{"compound": "a-Si3N4 with 4.3 NH2/nm² and 4.3 NH/nm²", "system": "surface N atom (bonded to 2 H and 2 Si; donating an H bond to O; 1.0 Å below the adsorbate-free surface's top heavy atom) beside reacted hexafluoroacetylacetone (enol) (split into C5HF6O2 (with no bond to the surface) and H (on N)), surface concentration Γ = 0.86 nm⁻²", "method": "HSE06 ΔSCF on r2SCAN+rVV10 geometries", "remark": "its lab check passed, but had no case like this; one small patch, and a learned potential made the glass; the surface is metastable, as it has a lower form; other products may be lower", "binding energy Eb of the nitrogen 1s level with respect to the vacuum level of the surface without adsorbates (calibrated to one measured line) [eV]": 403.33, "XPS chemical shift of N 1s from the substrate component [eV]": 2.26}